Calculated properties

With HSE06, we obtain for calcium replacing strontium in intermetallic SrRuIr2Ga4 in R-3m (1 in 4) a density of states within about 0.4 eV of the Fermi energy of 0.283 states/eV per atom.

With HSE06, we obtain for the (100) surface of Ba3Pt7Ga2 in C2/m (13.8 Å film) a computed E_gap of 0.00 eV.

Calculations on the (101) surface of Hf2IrCo2 in P4/mbm (9.1 Å film) with optB86b-vdW (remark: doubtful) yield a density of states within about 0.2 eV of the Fermi energy of 0.876 states/eV per atom.

Calculations on palladium platinum tin sulfide (PdPtSn2S8) in P-1 with SevenNet-l3i5+D3(BJ) (machine-learned potential) yield a Hill-averaged shear modulus GH of 17.01 GPa, a Hill-averaged Young's modulus of 45.57 GPa, a highest Γ-point phonon frequency of the simulation cell of 335.5 cm⁻¹, a ΔE_mix vs. C2/m PdSnS4 and C2/m PtSnS4 of -3.559 meV per atom and a VRH Poisson's ratio of 0.339.

With mBEEF, we obtain for the (101) surface of HfMoSi4 in P4/mmm (12.0 Å film) (remark: doubtful: it includes the strain energy of another functional's geometry) an E_surf of 1.86 J/m².

Calculations on intermetallic Ni4CuAuAl10 in C2 with PBEsol yield a density of states within about 0.4 eV of the Fermi energy of 0.313 states/eV per atom and a ΔE_mix vs. P2 Ni2CuAl5 and P2 Ni2AuAl5 of -1.444 meV per atom.

Calculations on gallium replacing aluminum (13-fold site) in intermetallic Ti2RuNi2Al5 in P4/mmm (1 in 20) with PBEsol yield a density of states within about 0.4 eV of the Fermi energy of 0.620 states/eV per atom.

Calculations on mercury replacing cadmium (next to 3 S and 1 Te) in Cd2Zn4S3Te3 in P3m1 (1 in 8) with MACE-MPA-0+D3(BJ) (machine-learned potential) yield a substitution energy E_sub of 0.85 eV.